Computed values

- BaInAlTe4 (P4/nbm, #125), absolute temperature 300 K: r2SCAN+rVV10 cubic forces at classical thermal displacements percent of harmonic 20, four phonon percent of heat carrying phonons scattering 8, tunnelling percent of conductivity 4